transition-state theory on optB88-vdW//r2SCAN+rVV10 gives the reaction MoCl5 → MoCl4* + Cl* at a full inhibitor layer of hexanethiol (bound by HexSH → C6H13S* + ½ H2; 5.9 per nm²) on clean (110) facet of Mo (1.54 nm² slab cell, gas phase at 10 Pa) (remark: not checked against measurements; each molecule is taken to wait as the bound ion; from a constrained structure, not a true saddle; the adsorbed precursor is ionized, so this holds only at about one per cell; the inhibitors move aside, over an unknown barrier; the top may be a constrained point on the way into the layer; with estimated vibrations) a log10 of the rate constant of the reaction from the adsorbed state in s⁻¹ (400 °C) of -8.8.

rev-vdW-DF2//r2SCAN+rVV10 gives the reaction O-[C3H9Si]* + LaCp3 → O-La(C5H5)2* + [C3H9Si]C5H5 (LaCp3 = tris(cyclopentadienyl)lanthanum) at a full inhibitor layer of (dimethylamino)trimethylsilane (bound by SiMe3(NMe2) + H* → SiC3H9* + C2H7N; 2.5 per nm²), less one molecule per cell, on a-HfO2 (6.7 OH/nm²) (1.19 nm² of surface per supercell) (remark: not checked against measurements; one patch of a glass that a learned potential made) a reaction energy (from the separated reactants to the adsorbed products) of -0.25 eV and a reaction energy (from the separated reactants to the separated products) of 0.17 eV.

transition-state theory on r2SCAN+rVV10 gives the reaction Mo(CO)6 → Mo(CO)5* + CO* at a full inhibitor layer of benzenethiol (bound by PhSH → C6H5S* + ½ H2; 2.8 per nm²) on clean TiN(100) surface (1.78 nm² slab cell, gas phase at 10 Pa) (remark: not checked against measurements; from a constrained structure, not a true saddle; its electronic state is in doubt; the inhibitors move aside, over an unknown barrier; the product can fall back, so it assumes a further step that takes 1 s; with estimated vibrations) a log10 of the net rate per site in s⁻¹, ignoring competing reactions (150 °C) of -17.1, a log10 of the net rate per site in s⁻¹, ignoring competing reactions (250 °C) of -16.9 and a log10 of the net rate per site in s⁻¹, ignoring competing reactions (350 °C) of -16.7.

transition-state theory on ωB97M-V//r2SCAN+rVV10 predicts that HfCl4 adsorbed on a full inhibitor layer of (dimethylamino)trimethylsilane (bound by SiMe3(NMe2) + H* → SiC3H9* + C2H7N; 2.5 per nm²) on SiO2(101) (α-cristobalite, 4.9 single SiOH/nm²) (1.63 nm² slab cell, gas phase at 10 Pa) (remark: not checked against measurements; with estimated vibrations) has a log10 of the equilibrium fractional coverage by the intact molecule, ignoring reactions (250 °C) of -9.4.

transition-state theory on optB88-vdW//r2SCAN+rVV10 predicts that the reaction Ru(acac)(CO)2* + H2 → RuH(CO)2* + Hacac on β-Si3N4(0001) with 6.0 OH and 6.0 NH per nm², carrying the product of O-H* + Ru(acac)2(CO)2 → O-Ru(acac)(CO)2* + Hacac (1.50 nm² slab cell, gas phase at 10 Pa) (remark: not checked against measurements; the precursor's own reaction is doubtful; the slab has a lower form) has a Arrhenius activation energy of the reaction from the adsorbed state (250 °C) of 0.74 eV, a log10 of the rate constant of the reaction from the adsorbed state in s⁻¹ (250 °C) of 5.6, a log10 of the reverse rate constant in s⁻¹ (250 °C) of 4.1, a Arrhenius activation energy of desorption of the gaseous product (250 °C) of 1.31 eV, a log10 of the rate constant of desorption of the gaseous product in s⁻¹ (250 °C) of 5.3 and a log10 of the reaction probability per collision (250 °C) of -7.9.

rev-vdW-DF2//r2SCAN+rVV10 gives the reaction [C5H6O2]H* + Ru(acac)2(CO)2 → [C5H6O2]Ru(acac)(CO)2* + Hacac (Ru(acac)2(CO)2 = bis(acetylacetonato)dicarbonylruthenium) at a full inhibitor layer of acetylacetone (enol) (bound by Hacac → C5H7O2* + ½ H2; 2.5 per nm²) on clean (0001) facet of Ru (1.57 nm² of surface per supercell) (remark: not checked against measurements; an unconfirmed saddle) a transition-state energy (relative to the separated reactants) of 1.64 eV and an activation barrier (from the adsorbed state) of 2.30 eV.

transition-state theory on optB88-vdW//r2SCAN+rVV10 gives the reaction Ru(EtCp)2 → C14H17Ru* + H* (by C-H scission, with the H going to the surface's O; Ru(EtCp)2 = bis(ethylcyclopentadienyl)ruthenium) on (2×1)-O/W(110) with 1/2 ML of O at 3-fold sites (1.13 nm² slab cell, gas phase at 10 Pa) (remark: r2SCAN+rVV10 missed its lab check on sticking probabilities; with estimated vibrations) a log10 of the rate constant of the reaction from the adsorbed state in s⁻¹ (250 °C) of 8.8.

transition-state theory on HSE06-D3(BJ)//r2SCAN+rVV10 gives (cyclopentadienyl)indium adsorbed on a full inhibitor layer of (dimethylamino)trimethylsilane (bound by SiMe3(NMe2) + H* → SiC3H9* + C2H7N; 2.7 per nm²) on a-Al2O3 (7.2 OH/nm²) (1.11 nm² of surface per supercell) (remark: not checked against measurements; one patch of a glass that a learned potential made; the slab has a lower form; with estimated vibrations) a Arrhenius activation energy of molecular desorption (250 °C) of 0.55 eV, a log10 of the rate constant of molecular desorption in s⁻¹ (150 °C) of 9.6, a log10 of the rate constant of molecular desorption in s⁻¹ (250 °C) of 10.9 and a log10 of the rate constant of molecular desorption in s⁻¹ (350 °C) of 11.7.

transition-state theory on rev-vdW-DF2//r2SCAN+rVV10 predicts that the reaction [C4H9S]* + Ru(EtCp)2 → EtCp* + [C4H9S]Ru(EtCp) (Ru(EtCp)2 = bis(ethylcyclopentadienyl)ruthenium) at a full inhibitor layer of butanethiol (bound by BuSH → C4H9S* + ½ H2; 5.9 per nm²), less one molecule per cell, on bare Cu(100) (1.01 nm² cell, gas at 10 Pa) (remark: not checked against measurements; a higher saddle may lie on the way; an inhibitor lifts off the surface, over an unknown barrier; crowded by its periodic images; from a constrained structure, not a true saddle; includes a rearrangement of the surface; the reference layer relaxed to a lower form; the separated products may be too high; the top may be a constrained point on the way into the layer; with estimated vibrations) has a log10 of the net rate per site in s⁻¹, ignoring competing reactions (150 °C) of -33.6, a log10 of the net rate per site in s⁻¹, ignoring competing reactions (250 °C) of -27.4 and a log10 of the net rate per site in s⁻¹, ignoring competing reactions (350 °C) of -23.1.

transition-state theory on HSE06-D3(BJ)//r2SCAN+rVV10 (no better than guessing on published processes) predicts that the initial uptake of Mo(C6H6)2 with no inhibitor on wz-CoO(0001) (5.7 μ2-OH per nm², standing in for Co's native oxide) compared with amorphous SiO2 (4.1 OH per nm²) (under 10 Pa of precursor) (remark: r2SCAN+rVV10 missed its lab check on sticking probabilities; first steps on ideal surfaces, not a film's selectivity; one patch of a glass that a learned potential made; the limits are for a further step that takes 1 s or no time; the slab has a lower form; this approach missed its lab check on selectivity; uptake on SiO2 may be too low; uptake on oxidised Co may be too low) has a lower limit of log10 of the uptake rate on oxidised Co over that on SiO2 (150 °C) of -2.2, a lower limit of log10 of the uptake rate on oxidised Co over that on SiO2 (250 °C) of -1.7, a lower limit of log10 of the uptake rate on oxidised Co over that on SiO2 (350 °C) of -1.3, a upper limit of log10 of the uptake rate on oxidised Co over that on SiO2 (150 °C) of 0.3, a upper limit of log10 of the uptake rate on oxidised Co over that on SiO2 (250 °C) of 3.0 and a upper limit of log10 of the uptake rate on oxidised Co over that on SiO2 (350 °C) of 4.8.

r2SCAN+rVV10 predicts that the reaction MoO2(acac)2 → MoC10H14O5* + O* (MoO2(acac)2 = bis(acetylacetonato)dioxomolybdenum) on H/Si(100)-(2×1) at one H per dimer atom (2.36 nm² of surface per supercell) (remark: not checked against measurements; other bonds change too) has a reaction energy (from the separated reactants to the adsorbed products) of -1.62 eV.

transition-state theory on optB88-vdW//r2SCAN+rVV10 gives the reaction O-H* + Ru(tmm)(CO)3 → O-Ru(CO)3(tmm·H)* (Ru(tmm)(CO)3 = tricarbonyl(trimethylenemethane)ruthenium) at a full inhibitor layer of ethanol (bound by EtOH + OH* → C2H5O* + H2O; 3.4 per nm²) on amorphous MoO3 with 4.1 OH per nm² (a model of molybdenum's native oxide) (1.46 nm² cell, gas at 10 Pa) (remark: not checked against measurements; from a constrained structure, not a true saddle; one patch of a glass that a learned potential made; the product can fall back, so it assumes a further step that takes 1 s; with estimated vibrations) a log10 of the net rate per site in s⁻¹, ignoring competing reactions (150 °C) of 1.2, a log10 of the net rate per site in s⁻¹, ignoring competing reactions (250 °C) of -1.1 and a log10 of the net rate per site in s⁻¹, ignoring competing reactions (350 °C) of -3.1.

transition-state theory on optB88-vdW//r2SCAN+rVV10 predicts that the reaction HfCl4 → HfCl3* + Cl* on Ge(100)-(2×1), with one H on each dimer atom (1.28 nm² cell, gas at 10 Pa) (remark: r2SCAN+rVV10 missed its lab check on sticking probabilities; the product can fall back, so it assumes a further step that takes 1 s; with estimated vibrations) has a log10 of the net rate per site in s⁻¹, ignoring competing reactions (150 °C) of -19.4, a log10 of the net rate per site in s⁻¹, ignoring competing reactions (250 °C) of -18.3, a log10 of the net rate per site in s⁻¹, ignoring competing reactions (350 °C) of -17.5 and a log10 of the net rate per site in s⁻¹, ignoring competing reactions (450 °C) of -16.9.

r2SCAN+rVV10 predicts that the reaction [C4H12NSi]* + Ta(NMe2)5 → NMe2* + [C4H12NSi]Ta(NMe2)4* (Ta(NMe2)5 = pentakis(dimethylamido)tantalum) at a full inhibitor layer of bis(dimethylamino)dimethylsilane (bound by SiMe2(NMe2)2 → SiC4H12N* + C2H6N*; 1.3 per nm²) on bare cubic TaN(100), distorted (1.54 nm² cell) (remark: not checked against measurements; from a constrained structure, not a true saddle; its electronic state is in doubt; the ideal slab's distortion is peculiar to this cell) has a transition-state energy (relative to the separated reactants) of 4.65 eV and an activation barrier (from the adsorbed state) of 5.54 eV.